DFT results

GeSeS [No. 25], 600 K by r2SCAN+rVV10 → median speed (heat carriers along the best direction) 3.8 km/s, median lifetime (heat carriers along the best direction) 4.6 ps
Li2Nd2Si3 [Cmcm] by r²SCAN → resistivity at 300 K (a) 47 μΩ cm, resistivity at 300 K (b) 89 μΩ cm, resistivity at 300 K (c) 47 μΩ cm